First-principles data

| Formula | Case | Method | Remark | Result |
|---|---|---|---|---|
| gas-phase reaction e + AlCl2(OCH2CF3) → AlCl(OCH2CF3) + Cl⁺ + 2e | - | CCSD(T)//ωB97X-D3(BJ) | not checked against measurements | Eth (thermochemical, 0 K) 18.01 eV |
| monoclinic HfO2 | zirconium-nitrogen pair (Zr_Hf–N_O), charge +2, spin 1/2, on the O site with 3 Hf at a mean 2.08 Å, about C1 symmetry, nucleus: Hf with 6 O at 2.05 to 2.23 Å and 1 N at 2.24 Å, 2.24 Å from the atom with the most spin | hybrid DFT (HSE06) | the isotropic part lacks core polarization | isotropic hyperfine coupling constant of ¹⁷⁷Hf -14.9 MHz; axial part (A∥ − A_iso)/2 of the ¹⁷⁷Hf hyperfine tensor -0.79 MHz |
| amorphous InGaZnO4 network | reaction In-O + HF → In-F + H-O of one molecule with one In-O bond, lowest of all such bonds tested | r²SCAN on r²SCAN+rVV10 geometries | the same calculation in r2SCAN+rVV10 missed its lab check on reaction energies; a learned potential made the glass; the search is unsure in glasses with a metal; the attacked bond doesn't fully break | ΔEr with respect to the isolated gas molecule and the empty glass host (exothermic if < 0) -1.11 eV |
| α-cristobalite SiO2(101) with 4.9 single silanols per nm² | reaction In-O-H* + Sn(NMe2)4 → In-O-Sn(NMe2)3* + HNMe2 (next cycle's ligand exchange; following O-H* + InMe3 → O-InMe2* + CH4 and then O-InMe2* + H2O → O-InMe(OH)* + CH4 and then O-InMe(OH)* + H2O → O-In(OH)2* + CH4; the grafted In is bonded to one O and one OH of the surface), 1.63 nm² cell | r²SCAN+rVV10 | the starting surface has a lower form | final-state Sn–O bond length (new bond) 1.96 Å |